{"formula": "ZnCd5O6", "sg": "Cm", "xc": "DFT-PBEsol", "E_form [eV/atom]": -1.07}
{"formula": "WS3", "sg": "P6/mmm", "xc": "DFT-PBEsol", "E_form [eV/atom]": -0.08}
{"formula": "La2MgSnO6", "sg": "P4/mmm", "xc": "PBEsol+D3(BJ)", "remark": "doubtful: it includes the strain energy of another functional's geometry", "E_form [eV/atom]": -2.82}
{"formula": "ReVS3Se", "sg": "P3m1", "xc": "DFT (LDA)", "remark": "doubtful: it includes the strain energy of another functional's geometry", "E_form [eV/atom]": -0.76}
{"formula": "TiZrBa2O6", "sg": "P4/mmm", "xc": "LAK", "remark": "doubtful: it includes the strain energy of another functional's geometry", "E_form [eV/atom]": -3.54}
{"formula": "Ge3C", "sg": "P-4m2", "xc": "DFT-PBE", "E_form [eV/atom]": 0.53}
{"formula": "Sn2NiCu4Ag", "sg": "R3m", "xc": "DFT-PBEsol", "E_form [eV/atom]": 0.02}
{"formula": "Ge11C", "sg": "Cm", "xc": "DFT-PBEsol", "E_form [eV/atom]": 0.20}
{"formula": "AlAuOSe", "sg": "Pmm2", "xc": "PBE+D3(BJ)", "E_form [eV/atom]": -0.84}
{"formula": "SnZrTi2O8", "sg": "P-4m2", "xc": "DFT-r2SCAN", "remark": "doubtful: it includes the strain energy of another functional's geometry", "E_form [eV/atom]": -2.96}
{"formula": "Ga3InSb4", "sg": "P-4m2", "xc": "PBE+D3(BJ)", "remark": "doubtful: it includes the strain energy of another functional's geometry", "E_form [eV/atom]": -0.09}
{"formula": "defect stannite In2ZnSe4", "sg": "I-42m", "xc": "DFT-r2SCAN", "E_form [eV/atom]": -0.75}
{"formula": "MnHI", "sg": "P63/mmc", "xc": "SevenNet-0 (machine-learned potential)", "E_form [eV/atom]": -0.09}
{"formula": "Ag4SrAsSb", "sg": "R3m", "xc": "DFT-PBEsol", "E_form [eV/atom]": -0.31}
{"formula": "InCuAg2", "sg": "Pmm2", "xc": "PET-MAD-S 1.6 (machine-learned potential)", "E_form [eV/atom]": 0.02}
{"formula": "Ta2InBiSe8", "sg": "P2", "xc": "DFT (LDA)", "remark": "doubtful: it includes the strain energy of another functional's geometry", "E_form [eV/atom]": -0.51}